Compound & Space group & Method & Remark & Result \\
\hline
monoclinic V$_2$O$_5$(001)/monoclinic BeP$_2$(11$\bar{1}$) & - & r2SCAN+rVV10 with HSE06 band edges & - & valence band offset of V$_2$O$_5$ with respect to BeP$_2$ -2.26 eV; conduction band offset of V$_2$O$_5$ with respect to BeP$_2$ -0.975 eV \\
cation-ordered rock-salt Li$_3$NbO$_4$(110)/cubic CdS(110) & - & r2SCAN+rVV10 with HSE06 band edges & - & valence band offset of Li$_3$NbO$_4$ with respect to CdS -1.39 eV; conduction band offset of Li$_3$NbO$_4$ with respect to CdS 1.99 eV \\
InSe(0001) [P6$_3$/mmc]/cubic GaP(111)B & - & r2SCAN+rVV10 & - & work of separation 0.368 J/m2; shortest distance across the interface 2.53 angstrom; interfacial dipole shift -0.680 eV \\
hexagonal CuScO$_2$(11$\bar{2}$2)/cubic ZnSe(110), lattice match 2 & - & r2SCAN+rVV10 with HSE06 band edges & - & valence band offset of CuScO$_2$ with respect to ZnSe -0.320 eV; conduction band offset of CuScO$_2$ with respect to ZnSe 0.991 eV \\
tetragonal ordered Mg$_{0.5}$Zn$_{0.5}$S & #122 & derived from HSE06 and from an estimate of the branch point (r2SCAN) & - & shifted branch-point energy relative to the conduction band minimum -1.626 eV \\
B2 NdZn(100)/hexagonal WC(10$\bar{1}$0), lattice match 2 & - & r2SCAN+rVV10 & - & work of separation 3.53 J/m2; shortest distance across the interface 2.39 angstrom; work function difference (NdZn minus WC) -2.41 eV \\
monoclinic NdS$_2$(100)/tetragonal InGaP$_2$(001) [zincblende (100)] & - & r2SCAN+rVV10 with HSE06 band edges & 4f levels left out & valence band offset of NdS$_2$ with respect to InGaP$_2$ -0.844 eV; conduction band offset of NdS$_2$ with respect to InGaP$_2$ -1.61 eV \\
monoclinic NiWO$_4$(120)/orthorhombic FeP$_2$(010) & - & r2SCAN+rVV10 & - & work of separation 0.770 J/m2; shortest distance across the interface 1.59 angstrom; interfacial dipole shift -0.147 eV \\